WC predicts that tetragonal Br₂Cl₄Cs₂S [No. 139] has an effective mass of electrons of 0.70 mₑ.
HISS+SOC predicts that the (112̄0) face of rhombohedral ordered Ca₂NBr₀.₅I₀.₅ [No. 166] (9.3 Å thick) has a calculated minimum direct band gap of 2.219 eV.
WC predicts that a neutral Rb vacancy in Rb2CrH5 [P4/mmm] (32-atom cell) (remark: not the ground state) has a total spin magnetic moment of the cell of 11 μ_B and a maximum local spin moment of 2.536 μ_B.
DFT (LDA) predicts that substitutional Si on the O site (site 1 of 3) in orthorhombic Ta₂O₅ (tantalum(V) oxide) [No. 59] (10% Si-doped) has a calculated gap between the highest occupied and lowest unoccupied levels of 0.000 eV.
HISS predicts that P substituting for Te (site 4 of 4) in a sheet of ZrTiSe2Te2 (1 in 12) has a density of electronic states g(E) within roughly 0.4 eV on either side of the Fermi level of 0.084 states/eV per atom.
MS-B86bl predicts that hexagonal AgAlZr [No. 187] has a density of electronic states g(E) within roughly 0.2 eV on either side of the Fermi level of 0.651 states/eV per atom and a mean carrier speed at the Fermi energy of 3.821 10⁵ m/s.
DFT-HSE06 gives the (111) face of cubic H₆Na₂Pd [No. 225] (4.2 Å thick) a VBM depth below vacuum of 6.33 eV.
DFT-HSE06 predicts that substitutional Fe on the Ti site in tetragonal TiS₂ (titanium(IV) sulfide) [No. 141] (1 in every 8 substituted) (remark: doubtful: the moment doesn't fit the electron count, so bands are partly filled on this k-mesh) has a calculated gap between the highest occupied and lowest unoccupied levels of 0.000 eV, a total spin magnetic moment of the cell of 1.5 μ_B and a maximum local spin moment of 1.930 μ_B.
MACE-MPA-0 (machine-learned potential) predicts that monoclinic N₄TaW₃ [No. 5] has a shear sound speed (polycrystalline) of 2.865 km/s and a θ_D^el of 439.5 K.
optB88-vdW predicts that a neutral Cu-on-P antisite in K3Cu3P2 [R-3m] (32-atom cell, from the pure elements) (remark: doubtful: it includes the strain energy of another functional's geometry) has a ΔE_f of 3.32 eV.
DFT-PBEsol gives the (001) face of orthorhombic Sc₂Se₃ (scandium sesquiselenide) [No. 70] (5.7 Å thick) a conduction band minimum below the vacuum level of 4.01 eV.
PET-OMat-S (machine-learned potential) predicts that hexagonal NpI₃ (neptunium(III) iodide) [No. 176] (remark: not the ground state) has a ΔE_f of -1.04 eV per atom. In experiments on NpI3 (orthorhombic, Cmcm), the formation enthalpy is -499 kJ/mol, or -1.29 eV/atom (298 K).
DFT-r2SCAN gives a neutral interstitial N atom in tetragonal TaW₂ [No. 139] (27 atoms/cell) a density of electronic states g(E) within roughly 0.4 eV on either side of the Fermi level of 0.340 states/eV per atom.
SOGGA predicts that orthorhombic NiPt₃Si₃Ti [No. 35] (remark: doubtful: it includes the strain energy of another functional's geometry) has a Ni₄TiSi₃–Pt₄TiSi₃ mixing energy (Cmm2 endmembers as reference) of -19.36 meV/atom.
HISS predicts that the (112̄0) face of rhombohedral AgNiPt₂ [No. 166] (5.5 Å thick) (remark: doubtful: it includes the strain energy of another functional's geometry) has a specific surface energy of 1.72 J m-2.
r2SCAN+D3(BJ)-ATM predicts that the (110) face of tetragonal ordered LaAs₀.₅Sb₀.₅ [No. 123] (9.4 Å thick) has a specific surface energy of 0.67 J m-2.